Relaxed structures from a DFT study of an ordered monolayer of the thiol C11H24S (R-SH → RS* + ½ H2, R = undecyl) on bare NiAl(110)

They can include metastable forms, forms that only their symmetry keeps from distorting, and reference structures, such as a clean host or a free molecule. Many lattices were held, and may come from another functional. Learned potentials proposed many of the starting structures, and made any amorphous part.

A slab (8 Al, 11 C, 23 H, 8 Ni and 1 S atoms), relaxed in rev-vdW-DF2 with the first 8 atoms held:
51
Lattice="-2.8575 4.0411 0 -2.8575 -4.0411 0 0 0 42" pbc="T T F"
Ni -2.857 -2.02 1
Al -4.286 0 1
Al -1.429 0 1
Ni -2.857 2.021 1
Al -1.429 -2.021 3.021
Ni -2.857 0 3.021
Ni 0 0 3.021
Al -1.429 2.021 3.021
Ni -2.874 -2.084 5.058
Al -4.286 -0.051 5.055
Al -1.429 -0.064 5.069
Ni -2.842 1.959 5.055
Al -4.285 2.012 7.042
Ni -2.87 -0.071 7.113
Al -1.43 1.897 7.099
Ni -2.842 3.97 7.108
S -4.289 -0.238 8.881
H -1.273 1.448 9.708
C -4.345 -1.608 10.164
H -3.618 2.116 10.164
H -3.516 -1.362 10.85
C -2.832 2.443 10.87
H -3.09 3.476 11.17
H -2.508 0.519 11.817
H -4.929 1.014 12.075
C -2.834 1.538 12.105
C -4.203 1.462 12.78
H -2.083 1.907 12.832
H -1.713 -1.554 12.982
H -3.772 -0.342 13.898
H -0.531 -0.009 14.027
C -4.191 0.668 14.085
C -2.716 -3.511 14.722
H -3.499 1.152 14.802
H -3.161 -2.504 14.852
H -1.861 -0.952 16
H -2.22 2.863 15.957
C -5.553 -0.184 16.073
C -1.228 -0.356 16.686
H -4.906 0.377 16.774
H -1.719 0.635 16.762
H -3.224 -1.805 17.98
H -3.571 2.041 17.999
C -1.213 -1.013 18.067
C -2.609 -1.192 18.666
H -3.109 -0.207 18.717
H -0.594 -0.407 18.756
H -2.096 -2.815 20.034
C -2.59 -1.829 20.055
H -3.609 -1.974 20.449
H -2.038 -1.199 20.771

A slab (8 Al, 11 C, 23 H, 8 Ni and 1 S atoms), relaxed in rev-vdW-DF2 with the first 8 atoms held:
51
Lattice="-2.8575 4.0411 0 -2.8575 -4.0411 0 0 0 42" pbc="T T F"
Ni -2.857 -2.02 1
Al -4.286 0 1
Al -1.429 0 1
Ni -2.857 2.021 1
Al -1.429 -2.021 3.021
Ni -2.857 0 3.021
Ni 0 0 3.021
Al -1.429 2.021 3.021
Ni -2.843 -1.964 5.06
Al -4.287 0.047 5.053
Al -1.428 0.059 5.073
Ni -2.871 2.075 5.053
Al -1.433 2.015 7.05
Ni -2.825 -3.967 7.111
Al -1.426 -1.888 7.094
Ni -2.895 0.058 7.11
S -4.271 0.244 8.911
H -1.993 -1.574 9.852
H -3.095 2.111 9.945
C -4.102 1.696 10.108
H -0.49 0.229 11.232
C -4.278 1.186 11.531
H -3.677 0.266 11.661
C -2.868 -3.118 11.948
H -3.445 -2.172 11.887
H -3.836 1.933 12.217
H -2.1 -0.433 13.22
C -2.941 -3.686 13.366
H -2.418 3.419 13.386
C -1.497 0.179 13.918
H -2.002 1.165 13.963
H -2.366 -3.032 14.051
H -3.539 -1.229 15.19
H -3.874 2.584 15.245
C -1.513 -0.467 15.303
C -2.913 -0.641 15.89
H -0.895 0.135 15.997
H -3.404 0.349 15.971
H -2.42 -2.311 17.17
H -2.077 1.966 17.178
C -2.906 -1.318 17.26
C -4.297 -1.491 17.87
H -2.27 -0.736 17.953
H -4.784 -0.5 17.961
H -0.931 0.88 19.14
H -3.469 1.122 19.173
C -1.418 1.868 19.239
C -2.811 1.7 19.845
H -3.636 -1.589 19.927
H -3.291 2.678 20.012
H -2.775 1.176 20.813

A slab (8 Al, 11 C, 23 H, 8 Ni and 1 S atoms), relaxed in rev-vdW-DF2 with the first 8 atoms held:
51
Lattice="-2.8575 4.0411 0 -2.8575 -4.0411 0 0 0 42" pbc="T T F"
Ni -2.857 -2.02 1
Al -4.286 0 1
Al -1.429 0 1
Ni -2.857 2.021 1
Al -1.429 -2.021 3.021
Ni -2.857 0 3.021
Ni 0 0 3.021
Al -1.429 2.021 3.021
Al -1.402 -0.052 5.038
Ni -2.83 1.979 5.049
Ni -2.901 -2.057 5.093
Al -4.308 -0.029 5.054
Ni -2.82 -0.028 6.917
Al -4.282 2.001 7.059
Ni -2.853 4.026 7.115
Al -1.422 1.927 7.25
S -4.775 -0.699 9.068
H -3.554 1.637 9.732
H -1.967 -0.268 9.962
C -3.096 2.51 10.232
C -1.294 -0.583 10.78
H -2.452 2.128 11.042
H -0.804 0.332 11.16
H -2.569 -2.16 11.518
H -3.896 -0.06 11.763
C -2.09 -1.243 11.909
C -3.155 -0.344 12.533
H -1.392 -1.58 12.698
H -2.686 0.603 12.864
H -4.296 -1.956 13.417
H -2.867 -3.941 13.581
C -3.858 -0.988 13.726
C -4.949 -0.113 14.341
H -3.108 -1.237 14.501
H -4.518 0.87 14.609
H -3.173 2.328 15.319
H -1.758 0.339 15.458
C -2.739 3.312 15.581
C -0.961 0.153 16.204
H -4.815 -0.941 16.334
H -3.388 -2.894 16.432
H -1.978 -1.438 17.265
H -3.476 0.584 17.296
C -1.577 -0.428 17.476
C -2.689 0.443 18.059
H -0.786 -0.57 18.238
H -2.287 1.452 18.261
H -3.724 -1.132 19.158
C -3.301 -0.128 19.336
H -4.111 0.513 19.721
H -2.544 -0.227 20.131

A slab (20 Al, 22 C, 46 H, 20 Ni and 2 S atoms), relaxed in rev-vdW-DF2 with the first 20 atoms held:
110
Lattice="-8.5724 8.0821 0 -2.8575 -4.0411 0 0 0 42" pbc="T T F"
Ni -2.857 -2.02 1
Al -4.286 0 1
Al -1.429 0 1
Ni -8.572 2.021 1
Ni -5.715 2.021 1
Ni -2.858 2.021 1
Al -10.001 4.041 1
Al -7.144 4.041 1
Al -4.286 4.041 1
Ni -8.572 6.062 1
Al -4.286 -2.021 3.021
Al -1.429 -2.021 3.021
Ni -5.715 0 3.021
Ni -2.857 0 3.021
Ni 0 0 3.021
Al -7.144 2.021 3.021
Al -4.286 2.021 3.021
Ni -8.572 4.041 3.021
Ni -5.715 4.041 3.021
Al -7.144 6.062 3.021
Al -9.998 4.016 5.007
Ni -8.556 6.043 4.989
Ni -2.874 -2.049 5.08
Al -4.264 -0.021 5.064
Al -1.441 -0.033 5.07
Ni -8.554 1.976 5.138
Ni -5.749 1.985 5.063
Ni -2.821 1.991 5.096
Al -7.135 4.009 5.088
Al -4.323 3.997 5.058
Ni -5.746 -0.02 6.929
Ni -8.657 4.011 6.949
Ni -11.395 4.025 6.958
Ni -2.833 -0.005 7.112
Al -4.286 2.008 7.087
Al -9.952 6.037 7.082
Ni -5.742 4.03 7.153
Al -7.195 6.049 7.169
Al -4.277 -2.091 7.266
Al -7.166 1.934 7.283
S -3.607 -0.755 9.106
S -6.695 3.349 9.117
H -0.651 -0.363 9.541
H -1.986 -2.525 9.556
H -5.165 1.525 9.688
H -6.644 -0.424 9.972
C -2.311 -1.621 10.107
C -5.552 2.405 10.235
C -1.121 -0.747 10.47
H -8.342 5.661 10.701
C -4.415 3.239 10.801
H -9.746 3.636 10.781
H -2.839 -1.966 11.01
H -1.466 0.139 11.034
H -6.206 2.03 11.042
H -3.154 1.539 11.203
H -4.824 4.126 11.322
C -8.666 6.545 11.285
H -4.637 -0.435 11.612
C -10.295 3.318 11.689
C -3.564 2.402 11.763
H -6.151 5.671 12.094
H -7.553 3.677 12.207
H -10.62 4.245 12.2
H -9.154 6.148 12.196
C -5.275 -0.863 12.407
H -4.21 1.975 12.553
C -9.354 2.546 12.613
H -4.081 -2.624 12.814
H -5.682 0.003 12.966
H -2.584 -0.618 13.066
C -8.147 3.354 13.084
C -4.424 -1.716 13.349
H -7.064 6.236 13.497
H -6.909 1.653 13.587
H -8.499 4.287 13.567
H -5.419 3.671 13.703
C -3.21 -0.977 13.907
C -7.258 2.589 14.064
H -2.192 1.955 14.182
H -2.062 -2.762 14.344
H -3.547 -0.065 14.438
H -9.058 7.277 14.461
C -6.051 3.38 14.564
C -2.354 -1.821 14.852
H -7.866 2.269 14.932
H -6.397 4.33 15.015
H -4.877 1.655 15.136
H -6.224 -0.36 15.2
C -1.1 -1.097 15.336
C -5.205 2.615 15.582
H -2.963 -2.126 15.724
H -1.394 -0.148 15.824
H -8.523 5.214 15.827
H -9.811 3.134 15.893
C -3.978 3.384 16.07
C -8.819 6.168 16.306
H -7.161 0.287 16.544
H -5.835 2.342 16.452
H -2.771 1.644 16.599
C -7.566 6.907 16.774
C -3.122 2.587 17.053
H -10.721 3.825 17.235
H -9.429 5.889 17.187
H -6.415 5.137 17.327
H -5.091 -0.886 17.373
C -6.727 6.1 17.764
H -3.696 2.323 17.957
H -8.674 2.603 18.064
H -7.301 5.876 18.678

A slab (20 Al, 22 C, 46 H, 20 Ni and 2 S atoms), relaxed in rev-vdW-DF2 with the first 20 atoms held:
110
Lattice="2.8575 8.0821 0 -5.7149 4.0411 0 0 0 42" pbc="T T F"
Ni -2.857 2.021 1
Ni 0 2.021 1
Al -4.286 4.041 1
Al -1.429 4.041 1
Al 1.429 4.041 1
Ni -2.857 6.062 1
Ni 0 6.062 1
Al -1.429 8.082 1
Al 1.429 8.082 1
Ni -2.858 10.103 1
Ni 0 0 3.021
Al -1.429 2.021 3.021
Ni -2.857 4.041 3.021
Ni 0 4.041 3.021
Al -4.286 6.062 3.021
Al -1.429 6.062 3.021
Al 1.429 6.062 3.021
Ni -2.857 8.082 3.021
Ni 0 8.082 3.021
Al -1.429 10.103 3.021
Ni -2.835 2.019 5.041
Al -4.276 4.057 5.024
Al -1.437 4.077 4.998
Ni -2.847 6.094 5.039
Al -4.264 8.104 5.05
Ni -0.011 2.03 5.06
Ni 0.013 6.095 5.095
Al -1.458 8.107 5.087
Al 1.429 8.107 5.096
Ni -2.887 10.14 5.112
Ni -0.046 4.051 6.906
Ni -5.557 4.036 7.035
Ni -2.827 4.076 6.966
Al -1.436 2.135 7.139
Al -4.258 6.071 7.105
Ni -0.124 8.052 7.073
Al -1.381 10.139 7.098
Al -1.466 6.054 7.179
Al 1.391 6.094 7.21
Ni -2.911 8.083 7.155
S 1.453 8.439 8.628
S -3.511 9.054 9.143
H 0.145 3.711 9.273
C 0.753 4.263 10.015
H -0.386 6.087 9.951
H -0.371 10.225 10.199
H -0.849 8.53 10.305
C 1.272 8.848 10.443
H -1.971 4.276 10.584
H -0.837 1.548 10.66
H 1.166 3.533 10.734
C -0.085 5.329 10.703
C -0.156 9.278 10.733
H 1.551 7.921 10.972
C -1.342 4.757 11.36
H -2.43 6.623 11.354
H 0.525 5.861 11.456
H -2.158 10.744 11.913
H -4.087 4.872 12.026
H -2.562 9.03 11.993
H -1.06 3.962 12.079
C -2.148 5.837 12.084
C -0.458 9.445 12.227
C -1.927 9.808 12.459
H -2.66 2.14 12.665
C -3.4 5.306 12.781
H -1.5 6.332 12.834
H -0.224 8.502 12.757
H -4.458 7.191 12.922
H -3.117 4.471 13.451
H 1.673 7.169 13.539
H -0.325 1.301 13.646
H 1.311 5.439 13.625
C -4.135 6.372 13.595
C -2.32 9.963 13.927
C 1.909 6.242 14.099
H -3.428 6.833 14.312
C 0.368 1.795 14.356
H -0.753 3.644 14.415
H -1.711 10.759 14.398
H -2.082 9.028 14.471
C -0.387 2.877 15.128
H -5.018 5.046 15.059
H -0.248 7.663 15.097
H -0.623 5.936 15.154
H -2.244 1.771 15.279
C 1.45 6.408 15.548
C -0.04 6.732 15.658
H 0.316 3.403 15.804
C -1.566 2.343 15.942
H -2.756 4.143 15.883
H 2.039 7.208 16.036
H 1.666 5.48 16.114
C -2.358 3.446 16.646
H -2.604 6.431 16.621
H -2.222 8.155 16.62
H -1.193 1.621 16.695
H -1.359 10.411 16.906
C -0.544 6.887 17.092
C -2.037 7.211 17.164
H -1.669 4.043 17.272
C -3.504 2.917 17.508
H 0.03 7.686 17.602
H -0.339 5.957 17.658
H -4.065 3.737 17.984
H -3.125 2.261 18.309
C -2.569 7.332 18.59
H -3.643 7.58 18.602
H -2.438 6.388 19.144
H -2.037 8.12 19.147

A slab (20 Al, 22 C, 46 H, 20 Ni and 2 S atoms), relaxed in rev-vdW-DF2 with the first 20 atoms held:
110
Lattice="2.8575 8.0821 0 -5.7149 4.0411 0 0 0 42" pbc="T T F"
Ni -2.857 2.021 1
Ni 0 2.021 1
Al -4.286 4.041 1
Al -1.429 4.041 1
Al 1.429 4.041 1
Ni -2.857 6.062 1
Ni 0 6.062 1
Al -1.429 8.082 1
Al 1.429 8.082 1
Ni -2.858 10.103 1
Ni 0 0 3.021
Al -1.429 2.021 3.021
Ni -2.857 4.041 3.021
Ni 0 4.041 3.021
Al -4.286 6.062 3.021
Al -1.429 6.062 3.021
Al 1.429 6.062 3.021
Ni -2.857 8.082 3.021
Ni 0 8.082 3.021
Al -1.429 10.103 3.021
Al -4.285 4.027 5.004
Al -1.429 4.05 5.004
Ni 0.005 6.083 5.037
Ni -2.865 10.072 5.028
Ni -2.831 2.014 5.067
Ni -0.002 2.018 5.097
Ni -2.887 6.059 5.091
Al -4.271 8.07 5.063
Al -1.432 8.075 5.11
Al 1.414 8.087 5.069
Ni -5.654 4.019 6.927
Ni -2.852 4.032 6.923
Ni -0.053 4.048 6.924
Al -1.405 6.031 7.118
Al 1.435 6.06 7.117
Ni 0.016 8.039 7.122
Ni -2.898 8.108 7.13
Al -1.443 10.117 7.087
Al -1.424 2.069 7.274
Al -4.301 5.992 7.285
S -3.365 7.129 9.142
S 0.786 8.825 9.127
H 0.112 4.016 9.357
H -1.443 9.803 9.449
H -2.631 3.592 9.941
C 0.937 3.842 10.074
H 1.681 5.877 10.081
C -0.554 9.662 10.096
C -3 2.902 10.726
H -4.969 3.79 10.701
H 0.612 3.06 10.781
C 1.304 5.123 10.802
H -0.685 5.978 10.804
H -0.856 8.928 10.861
H -2.16 2.738 11.43
C -4.195 3.53 11.451
C 0.088 5.687 11.544
H -3.583 8.972 11.512
H -3.399 5.539 11.612
H 0.882 7.682 11.817
H -1.799 10.858 12.119
H -0.134 1.549 12.25
H -0.367 4.889 12.163
C -3.846 4.77 12.273
C 0.419 6.885 12.432
H -1.606 7.651 12.424
H -3.065 4.515 13.017
C -5.066 5.342 12.995
H 1.189 6.595 13.175
H -4.319 7.367 13.219
C -0.807 7.433 13.162
H -0.082 9.468 13.334
H -5.511 4.556 13.636
H -1.048 3.364 13.823
C -4.763 6.572 13.85
H -1.224 6.646 13.82
H -2.523 9.496 13.933
C -0.518 8.686 13.987
C -0.28 3.079 14.572
H -3.985 6.315 14.596
H 0.263 8.458 14.739
C -1.754 9.243 14.692
H -3.86 3.179 14.92
H 0.49 5.081 14.863
H -0.739 2.274 15.176
H -2.206 8.453 15.323
H -1.986 5.086 15.437
C 0.024 4.28 15.468
H 2.247 7.249 15.481
C -1.464 10.474 15.549
H 0.784 3.99 16.221
C -1.207 4.837 16.185
C -2.703 11.039 16.244
H -0.705 10.216 16.314
H -4.814 4.974 16.45
H -0.458 6.854 16.378
H -1.648 4.05 16.828
H -3.159 10.255 16.88
C -0.903 6.077 17.028
H -2.924 6.9 17.009
H 1.285 9.067 17.045
C -5.269 4.196 17.091
C -2.134 6.641 17.736
C -0.796 0.718 17.782
H -4.503 3.945 17.849
H -0.125 5.827 17.774
H -1.894 7.552 18.307
H -0.563 1.623 18.366
H -2.563 5.906 18.437
H 1.62 8.059 18.47
